First-principles data

Task: estimate the DFT (PBEsol) result for a neutral O vacancy defect (5-fold site) in ZnCuBa2O4 [P4/mmm] (32-atom cell).
Answer: electronic density of states near the Fermi level (within about 0.4 eV) 0.119 states/eV per atom

Q: What does HSE06 hybrid DFT give for the neutral H interstitial in Pd2P [P31m] (27-atom cell)?
A: The electronic density of states near the Fermi level (within about 0.4 eV) is 0.354 states/eV per atom.